compound & case & method & remark & E_t − E_v (+1/0), In₀.₅Ga₀.₅As [eV] & (+1/0) charge transition level below the CBM of In₀.₅Ga₀.₅As [eV] & thermodynamic transition level ε(+1/0) relative to the valence band maximum of amorphous Al₂O₃ [eV] & (+1/0) charge transition level below the CBM of amorphous Al₂O₃ [eV] & E_t − E_v (0/-1), In₀.₅Ga₀.₅As [eV] & (0/-1) charge transition level below the CBM of In₀.₅Ga₀.₅As [eV] \\
\hline
Ga dangling bond (back-bonds to two As and one O) near Al₂O₃ on In₀.₅Ga₀.₅As(001) with a cation-terminated surface & 0.4 Å below interface 1 on the In₀.₅Ga₀.₅As side, top Al₂O₃/cation-terminated In₀.₅Ga₀.₅As(001) interface & HSE & one site in one model; one charge is only metastable; this method failed its lab check on Si and SiC & 0.85 & -0.33 & 3.21 & 2.23 & 0.95 & -0.43 \\